DFT results

Ca3Ru2O7 (Cmc21) / PBEsol+U / maximum polar LO phonon wavenumber 693 cm^-1
MgMnSiO4 (Pnma) / r2SCAN+U and HSE06 / maximum polar LO phonon wavenumber 1055 cm^-1
ordered Mg₀.₅Zn₀.₅WN₂ (P3̄m1) / DFT-r2SCAN / maximum polar LO phonon wavenumber 803 cm^-1
AgSeO₄ (C2/c) / r2SCAN and HSE06 / maximum polar LO phonon wavenumber 890 cm^-1
gadolinium oxytelluride (Gd₂O₂Te) (I4/mmm) / r2SCAN and PBEsol / maximum polar LO phonon wavenumber 527 cm^-1
Ca2Mn3O8 (C2/m) / r2SCAN+U and HSE06 / maximum polar LO phonon wavenumber 740 cm^-1
MnCs₃F₇ (P4/mbm) / r2SCAN+U and HSE06 / maximum polar LO phonon wavenumber 659 cm^-1
NaScSi2O6 (C2/c) / DFT-r2SCAN / maximum polar LO phonon wavenumber 1150 cm^-1
RuNbSb half-Heusler / DFT-r2SCAN / maximum polar LO phonon wavenumber 297 cm^-1
M-yttrium orthotantalate / DFT-r2SCAN / maximum polar LO phonon wavenumber 834 cm^-1
K4SiO4 (P21/c) / DFT-r2SCAN / maximum polar LO phonon wavenumber 919 cm^-1
FeMoO4Cl (P4/nmm) / r2SCAN+U and HSE06 / maximum polar LO phonon wavenumber 993 cm^-1
Ba7Cl2F12 (P-6) / DFT-r2SCAN / maximum polar LO phonon wavenumber 355 cm^-1
NiGeB₂O₆ (R3̄) / r2SCAN+U and HSE06 / maximum polar LO phonon wavenumber 1425 cm^-1
HfMg₆O₈ (Fm3̄m) / DFT-r2SCAN / maximum polar LO phonon wavenumber 698 cm^-1
V₂HfSrO₈ (C2/m) / DFT-r2SCAN / maximum polar LO phonon wavenumber 995 cm^-1